First-principles data

[HISS] TaW2 (space group P63/mmc): volume per atom = 17.2 Å³ per atom
[PBEsol] Ru2NiPtAl4 (space group Cmmm): volume per atom = 13.0 Å³ per atom
[r2SCAN] FrK2Ag2AuBi2 (space group C2/m, #12): volume per atom = 34.2 Å³ per atom
[PBEsol] Nb3HfV2GeSi2 (space group Amm2): volume per atom = 15.6 Å³ per atom
[SevenNet-l3i5 (machine-learned potential)] barium gallium iron selenide (Ba8Ga3FeSe4) (space group Cm, #8): volume per atom = 39.4 Å³ per atom
[SevenNet-l3i5 (machine-learned potential)] Ti2V2Ir (space group I4/mmm): volume per atom = 14.7 Å³ per atom
[r2SCAN+rVV10] intermetallic Hf3Cu (space group P4/mmm, #123): volume per atom = 19.2 Å³ per atom
[PET-MAD-S 1.6 (machine-learned potential)] intermetallic La3RhAu (space group Cmcm, #63): volume per atom = 29.2 Å³ per atom
[r2SCAN] SiC3N4 (space group Pm, #6): volume per atom = 7.5 Å³ per atom
[MACE-MPA-0 (machine-learned potential)] intermetallic Ta5Mn4Rh (space group P4/mmm, #123): volume per atom = 14.7 Å³ per atom
[MACE-MPA-0 (machine-learned potential)] Tl5In3Zr2Te8 (space group P1): volume per atom = 34.7 Å³ per atom
[r2SCAN] intermetallic NbPd3Zn2 (space group P4/mmm, #123): volume per atom = 14.6 Å³ per atom
[PET-MAD-S 1.6+D3(BJ) (machine-learned potential)] AsPTe3 (space group C2/m): volume per atom = 26.9 Å³ per atom
[PET-OMAD-S (machine-learned potential)] barium copper telluride (BaCu2Te2) (space group Pnma, #62): volume per atom = 25.0 Å³ per atom
[LDA] Li2SiSe3 (space group Cmc2_1, #36): volume per atom = 21.8 Å³ per atom
[PBEsol] MgGaAlSeS2Te (space group P1): volume per atom = 25.0 Å³ per atom